1. HfTi₅Si₆ in #47, under 5 GPa: PBEsol D(E) averaged from about 0.4 eV below to about 0.4 eV above EF 0.557 states/eV per atom